DFT results

LAK on r2SCAN geometries predicts that an O atom (bonded to 2 In and 1 Ga at 1.82 to 2.20 Å) in amorphous oxide of In and Ga in the atomic ratio 1:2 (defect-free, quenched sample 7) (remark: such values missed their lab check; a learned potential made the glass) has a ¹⁷O quadrupole coupling C_Q (eQV_zz/h) of 5.21 MHz.
DFT (r2SCAN) predicts that polar orthorhombic (Pca21) HfO2 with Sc on 12.5% of the cation sites and compensating vacancies on 3.12% of the O sites ((001) film at +2% biaxial strain, one quasi-random Hf28Sc4O62 cell, uniform polarization reversal with the polar and spacer layers swapping roles) (remark: the same calculation in r2SCAN+rVV10 missed its lab check; real films switch at far lower fields) has a forward-switching intrinsic Ec, from the steepest gradient of the energy–polarization path of 22.2 MV/cm and an intrinsic coercive field from max. dE/dP along the path, backward switching of 15.1 MV/cm.
DFT (r2SCAN) predicts that an O atom (bonded to 4 In; to 3 In without the defect; 3.74 Å from the defect) at interstitial H (charge +1; as a hydroxyl; nearest metals In at 2.4 Å, In at 2.6 Å, In at 2.7 Å, In at 2.9 Å and In at 3.0 Å) in amorphous In2O3 (remark: not checked against measurements; a learned potential made the glass; without the cell's charged background, about 0.2 eV higher per unit of positive charge; with the core hole its sign may differ) has an O 1s binding energy shift without final-state effects, relative to the O average in the defect-free film of 0.20 eV and an initial-state O 1s core-level binding energy shift relative to the same atom in the defect-free structure of 0.09 eV.
HSE06 on r2SCAN geometries predicts that a Ga atom (bonded to 5 O; 3.10 Å from the defect) at interstitial H (charge -1; as a hydroxyl; nearest metals Ga at 2.3 Å, Ga at 2.5 Å, Ga at 2.7 Å, Ga at 2.8 Å and Ga at 3.0 Å) in Ga2O3 (amorphous) (remark: such values missed their lab check; a learned potential made the glass; metals trap two of the electrons; includes a lasting rearrangement of the glass) has a C_Q (e²qQ/h) of ⁷¹Ga of -12.2 MHz.
hybrid DFT (HSE06) gives the Al_{Zr}–Cl_{O} pair in monoclinic zirconium(IV) oxide (P21/c, #14) (in its lowest form at each charge) (remark: the supercell may bias an open shell's anisotropy; unreliable, as a carrier is only weakly bound; not checked against measurements) a thermodynamic transition level ε(0/-1) relative to the valence band maximum at a hydrostatic volumetric strain of -1.5% of 5.142 eV, a thermodynamic transition level ε(0/-1) relative to the valence band maximum at a hydrostatic volumetric strain of +1.5% of 5.090 eV, a (0/-1) charge transition level above the VBM at -2% biaxial strain in the (001) plane of 5.273 eV, a (0/-1) charge transition level above the VBM at +2% biaxial strain in the (001) plane of 5.013 eV, a CTL (0/-1) referenced to the valence band edge at -1% strain, uniaxial loading along [100] of 5.151 eV and a CTL (0/-1) referenced to the valence band edge at +1% strain, uniaxial loading along [100] of 5.066 eV.
harmonic transition-state theory on optB88-vdW//rev-vdW-DF2 gives the reaction Ti(N(CH3)2)2Cl2* → Ti(CH3NCH2)(N(CH3)2)Cl2* + H* on Si-terminated C54-TiSi2(111) precovered with 3.7 N(CH3)2 per nm² (1.36 nm² cell) (remark: the same calculation in rev-vdW-DF2 missed its lab check on clean surfaces' barriers; may be too fast, as any rise to the separated fragments isn't counted) a 200 °C forward rate constant, log10(k/s⁻¹) of -2.9, a 300 °C forward rate constant, log10(k/s⁻¹) of -0.3, a 400 °C forward rate constant, log10(k/s⁻¹) of 1.6 and a decadic logarithm of the reactive sticking coefficient at 300 °C in the absence of blocking by the layer of -12.2.
r2SCAN with HSE06 band edges predicts that the point defect Ag_{Al} in luzonite AlGa3As4 (an ordered alloy, in the growth that favours it most, with chemical potentials relative to the elements of 0 eV for Ag and -1.25 eV for Al) (remark: not checked against measurements) has a formation energy at the VBM for charge state 0 of 1.79 eV, a formation energy at the VBM for charge state -1 of 2.25 eV, a formation energy at the VBM for charge state -2 of 3.08 eV and a ΔHf (EF = E_VBM + Eg/2) of 1.41 eV.
hybrid DFT (HSE06) gives V_O with NH added, near the amorphous HfO2/amorphous SiO2 interface (0.3 Å into the amorphous HfO2 from interface 1) (remark: one site in one model; a metastable level; this method missed its lab check) a Fermi level above the amorphous HfO2 VBM at which charge states +2 and +1 have equal formation energy of 1.24 eV.